Compound & System & Theory & Hirshfeld charge q_Mo in reactant 1 [e] & H–O interatomic distance for the bond undergoing reaction in the second reactant [Å] & H–O Mayer bond order in the second reactant (reacting bond) \\
\hline
gas-phase reaction Mo((CH3)3CN)2(N(CH3)2)2 + SiH3OH → Mo((CH3)3CNH)((CH3)3CN)(N(CH3)2)2(OSiH3) & second reactant: a molecular model of a lone silanol, in its smallest model; surface modeled: silica & ωB97X-D3(BJ) & 0.76 & 0.96 & 0.94 \\